Simulation summary

Crystal	Symmetry	Functional	Result
CaNi$_{2}$GeAs	I4mm, #107	r²SCAN	electrical resistivity of a square nanowire 8 nm wide at room temperature (r2SCAN, with any SOC correction) 32.8 μΩ cm; Drude transport lifetime τ$_{tr}$ at room temperature 7.85 fs; electrical resistivity due to phonon scattering at 77 K in the Ziman approximation, using r2SCAN with any correction for spin-orbit interaction 5.40 μΩ cm; unscreened plasma frequency ω$_{p}$ from the r²SCAN functional 4.59 eV; relative increase in electron-phonon resistivity with temperature at room temperature in r²SCAN (spin-orbit correction included, if any) 0.354 % per K; maximum-to-minimum directional resistivity ratio from r2SCAN with any spin-orbit coupling correction 1.52
BaPt$_{2}$Al	Pnma, #62	r²SCAN	root-mean-square band velocity at E$_{F}$ 5.80 10⁵ m/s; plasma frequency along the a axis 3.17 eV; plasma frequency along the b axis 4.83 eV; plasma frequency for light polarized along c 3.13 eV
Ba$_{2}$GeP$_{2}$	P2$_{1}$/c, #14	perturbation theory (r2SCAN)	high-frequency dielectric constant ε$_{∞}$ used in the AMSET calculation 9.5
KAg$_{3}$TeSe	P$\bar{1}$, #2	r2SCAN+rVV10	formation energy -0.45 eV atom⁻¹